Simulation summary

compound & space group & case & method & remark & result \\
\hline
Ni5Si3 & P63/mcm & Fe substituting for Ni (8-fold site), 1 in 20 & AM05 & - & average DOS within approximately ±0.4 eV of the Fermi level 0.392 states/eV per atom \\
Mg3Ag3Sn & P63/m & neutral Mg vacancy, 28-atom cell, from the pure elements & DFT-HSE06 & doubtful: it includes the strain energy of another functional's geometry & energy of formation 0.72 eV \\
Ni2PtAuBi6 & Pm & - & DFT-PBEsol & - & theoretical VBM–CBM gap 0.00 eV \\
Co1 Rh2 Sn1 (100) surface & I4/mmm, No. 139 & d$_{slab}$ = 6.0 Å & PET-OMat-S (machine-learned potential) & - & surface energy γ 1.64 J m-2 \\
Al1 Cu1 Ni1 Ti1 & F$\bar{4}$3m, No. 216 & - & DFT-r2SCAN & - & cell length a 5.909 Å; crystallographic density D$_x$ 6.346 g/cm³; mean nearest-neighbour distance 2.559 Å; closest atom–atom distance 2.559 Å \\
Al1 As1 In3 N2 P1 & P1, No. 1 & - & PET-OMat-S (machine-learned potential) & - & formation energy -0.08 eV atom⁻¹ \\
cubic perovskite BaNbO$_3$ & - & Y at the Ba position, site fraction 1/8 & DFT-r2SCAN & doubtful: a label or description may not fit the structure that was computed & mean dopant-site bond length (CN = 12) 2.841 Å \\
Bi2 Hf4 P1 Sb1 & P$\bar{3}$m1, No. 164 & As at the Sb position, site fraction 1/4 & DFT-r2SCAN & - & average DOS within approximately ±0.4 eV of the Fermi level 0.305 states/eV per atom \\
In2 Mg1 O6 Si1 & I4/m, No. 87 & - & DD-RSH-CAM & - & theoretical VBM–CBM gap 2.80 eV \\
Al1 Fe2 Pd8 (100) surface & C2/m, No. 12 & d$_{slab}$ = 19.8 Å & DFT (LDA) & doubtful: it includes the strain energy of another functional's geometry & surface energy γ 2.40 J m-2 \\
Hg3 Se2 Te1 & Cmc2$_1$, No. 36 & - & Stillinger-Weber (force field) & - & average volume per atom 29.9 A^3/atom \\
B8 Mg1 Ta3 & P6/mmm, No. 191 & - & DFT-HSE06 & - & average DOS within approximately ±0.4 eV of the Fermi level 0.198 states/eV per atom \\